Calculated properties

Formula; Space group; Theory; Remark; Formation energy from the elements [eV atom⁻¹]
monoclinic HfTi₂NiSi₄; Pm; LAK; doubtful: it includes the strain energy of another functional's geometry; -0.5